DFT results

In the lab, unstrained BeTe (F-43m) shows a smallest direct gap of 4.1 eV (298 K).
Q: What does r²SCAN give for BeTe (F-43m) (-2.25% uniaxial strain along [110])?
A: The calculated min. direct gap is 3.750 eV.